Simulation summary

- I4/mcm BaTe2(112) on Pna21 MgGeN2(100): r2SCAN+rVV10 with HSE06 band edges valence band offset (BaTe2 relative to MgGeN2) 1.63 eV, conduction band offset (BaTe2 relative to MgGeN2) -1.46 eV